Calculated properties

## Li$_{7}$Tl (space group Fm$\bar{3}$m, no. 225)
r2SCAN results
coherence length without defects in r2SCAN: 833 nm
London penetration depth without defects in r2SCAN: 48 nm
product of λ and the phonons' mean square energy in r2SCAN: 234 meV²
logarithmic mean energy of the phonons that couple in r2SCAN: 11.6 meV
thermodynamic critical field at 0 K: 6 mT

## Li$_{4}$MgAl (space group Immm, no. 71)
r2SCAN results
coherence length without defects in r2SCAN: 2231 nm
London penetration depth without defects in r2SCAN: 46 nm
product of λ and the phonons' mean square energy in r2SCAN: 276 meV²
logarithmic mean energy of the phonons that couple in r2SCAN: 21.3 meV